First-principles data

| Crystal | Case | Functional | Remark | Result |
|---|---|---|---|---|
| reaction of adsorbed N2H4 with adsorbed O to give adsorbed NH2NH and adsorbed OH on Mo(110) pre-covered with 6.2 O atoms per nm² | surface cell area 1.12 nm² | optB88-vdW//rev-vdW-DF2 | the same calculation in rev-vdW-DF2 missed its lab check on clean surfaces' barriers | activation energy relative to the separately adsorbed reactants 0.84 eV; activation barrier for the back reaction starting from separately adsorbed products 1.35 eV; transition-state energy relative to that on the clean surface, both referenced to the gas phase 0.55 eV |
| the reaction Rh(MeCp)(chd)* + O* → Rh(cyclo[C(CH2)CHCHCHCH])(chd)* + OH* on Rh(211) | chd: 1,3-cyclohexadiene | RPBE//rev-vdW-DF2 | - | activation energy relative to the separately adsorbed reactants 1.18 eV |
| elementary step CH3C(CH2)O* + O* → CH3C(CH)O* + OH* on Ru(0001) | - | RPBE//rev-vdW-DF2 | - | activation energy relative to the separately adsorbed reactants 1.11 eV |
| H2O_ads + O_ads → 2 OH_ads over Al3Ta(110) with Al termination | - | optB88-vdW//rev-vdW-DF2 | the same calculation in rev-vdW-DF2 missed its lab check | activation energy relative to the separately adsorbed reactants 0.20 eV |
| reaction of adsorbed SiCH3 with adsorbed H to give adsorbed CH4 and adsorbed Si on the Si-terminated (112) surface of tetragonal WSi2 | - | rev-vdW-DF2 | this method missed its lab check | activation energy relative to the separately adsorbed reactants 2.25 eV |
| reaction AlH3* + CuCl* → AlH3Cl* + Cu* on Cu(111) | - | RPBE//rev-vdW-DF2 | a lower path, on which other bonds change too, may exist; further bonds break past the saddle | activation energy relative to the separately adsorbed reactants 0.32 eV |
| elementary step CH3C* + O* → CH2C* + OH* on Ir(111) | - | RPBE//rev-vdW-DF2 | - | activation energy relative to the separately adsorbed reactants 1.81 eV |
| reaction Ni(CH2CHCH2)(Cp)* + H* → Ni(CH2CHCH2)* + CpH* on Ni(111) | - | optB88-vdW//rev-vdW-DF2 | the same calculation in rev-vdW-DF2 missed its lab check; the path may rise further; a lower path, on which other bonds change too, may exist; only an estimate, as no saddle converged | activation energy relative to the separately adsorbed reactants 0.49 eV |
| the reaction W(OH)F4* + H* → WF4* + H2O* on W(110) | - | optB88-vdW//rev-vdW-DF2 | the same calculation in rev-vdW-DF2 missed its lab check; the saddle is only one stage's, and another may be higher; DFT didn't follow the whole path | activation energy relative to the separately adsorbed reactants 1.85 eV |
| reaction of Sc(CH3CH(CH2)CH3)Br2* with H* to form ScBr2* and CH3CH(CH3)CH3* on Al/Sc-terminated Al3Sc(111) | - | r²SCAN+rVV10//rev-vdW-DF2 | the same calculation in rev-vdW-DF2 missed its lab check; the saddle is only one stage's, and another may be higher; DFT didn't follow the whole path | activation energy relative to the separately adsorbed reactants 0.78 eV |
| TiF4(ads) + AlCl2(ads) → AlCl2F(ads) + TiF3(ads) on Al-terminated γ-TiAl(110) | - | optB88-vdW//rev-vdW-DF2 | the same calculation in rev-vdW-DF2 missed its lab check | activation energy relative to the separately adsorbed reactants 0.53 eV |
| H2O* + O* → 2 OH* on the Ni/Si-terminated NiSi(111) surface | - | r²SCAN+rVV10//rev-vdW-DF2 | the same calculation in rev-vdW-DF2 missed its lab check; a lower minimum lies just before the saddle; the top lies below the separated reactants or products | activation energy relative to the separately adsorbed reactants -0.23 eV |
| Al(C2H5)3* + RuF5* → Al(C2H5)3F* + RuF4* on RuAl(100) (Al termination) | - | rev-vdW-DF2 | this method missed its lab check; a lower minimum lies just before the saddle; only an estimate, as no saddle converged; further bonds break past the saddle | activation energy relative to the separately adsorbed reactants 0.23 eV |